First-principles data

1. NiCr2O4 (Ima2), at 600 K: r²SCAN+U phononic part of the thermal conductivity for heat flow along the crystallographic a axis 6.7 W/mK, b-direction phonon thermal conductivity kph 6.0 W/mK, lattice thermal conductivity along the c axis 8.7 W/mK
2. Ca2N2F (C2/c), at 600 K: r²SCAN (remark: metallic, and in good metals electrons carry most of the heat; the lattice part leaves out scattering by electrons, so may be too high) lattice thermal conductivity (kL) 3.7 W/mK, κL (isotopically pure) 3.7 W/mK, lattice thermal conductivity including grain-boundary scattering (100 nm grains) 3.1 W/mK, lattice thermal diffusivity αL 1.4 mm²/s, volumetric heat capacity at constant volume 2.62 MJ/(m³ K), anharmonic phonon linewidth as a percentage of phonon frequency (weighted by heat capacity) 3.8
3. triclinic Sc4Ti3O12 (P1), at 300 kelvin: r²SCAN lattice thermal conductivity (kL) 2.8 W/mK, κL (isotopically pure) 2.8 W/mK, lattice thermal conductivity including grain-boundary scattering (100 nm grains) 2.4 W/mK, lattice thermal diffusivity αL 0.96 mm²/s, volumetric heat capacity at constant volume 2.89 MJ/(m³ K), anharmonic phonon linewidth as a percentage of phonon frequency (weighted by heat capacity) 4.9
4. cubic In8SbAs7 (F-43m), at 600 kelvin: r²SCAN+rVV10 lattice thermal conductivity (kL) 6.5 W/mK, κL (isotopically pure) 6.6 W/mK, lattice thermal conductivity including grain-boundary scattering (100 nm grains) 3.2 W/mK, lattice thermal diffusivity αL 4.6 mm²/s, volumetric heat capacity at constant volume 1.41 MJ/(m³ K), anharmonic phonon linewidth as a percentage of phonon frequency (weighted by heat capacity) 2.4
5. trigonal Ag2InGaO4 (P-3m1), at 600 kelvin: r²SCAN phononic part of the thermal conductivity for heat flow along the crystallographic a axis 5.1 W/mK, b-direction phonon thermal conductivity kph 5.1 W/mK, lattice thermal conductivity along the c axis 7.8 W/mK
6. tetragonal Zn3Mn9O16 (P-4m2), at 300 kelvin: r²SCAN+U lattice thermal conductivity (kL) 16 W/mK, κL (isotopically pure) 16 W/mK, lattice thermal conductivity including grain-boundary scattering (100 nm grains) 8.2 W/mK, lattice thermal diffusivity αL 5.4 mm²/s, volumetric heat capacity at constant volume 2.90 MJ/(m³ K), anharmonic phonon linewidth as a percentage of phonon frequency (weighted by heat capacity) 1.5
7. stetindite (cerium(IV) orthosilicate), at 300 kelvin: r²SCAN phononic part of the thermal conductivity for heat flow along the crystallographic a axis 10 W/mK, b-direction phonon thermal conductivity kph 10 W/mK, lattice thermal conductivity along the c axis 13 W/mK
8. Ca4BiPO (I4mm), at 300 K: r²SCAN lattice thermal conductivity (kL) 2.5 W/mK, κL (isotopically pure) 2.5 W/mK, lattice thermal conductivity including grain-boundary scattering (100 nm grains) 1.7 W/mK, lattice thermal diffusivity αL 1.6 mm²/s, volumetric heat capacity at constant volume 1.56 MJ/(m³ K), anharmonic phonon linewidth as a percentage of phonon frequency (weighted by heat capacity) 4.5